When the reaction dmpd* + O* → CH3C(CH2)CHC(CH2)CH2* + OH* on Ru(10-15) (dmpd: 2,4-dimethylpentadienyl) is calculated with rev-vdW-DF2, the r(C···H) of the scissile bond in the transition structure is 1.53 Å, the length of the forming H-O bond in the transition state is 1.25 Å, the abs(ν_imag) at the TS, rigid slab is 1359 cm-1, the Bader charge on the adsorbate in the transition state (net) is -1.13 e and the zero-point energy contribution to the forward activation barrier is -0.16 eV.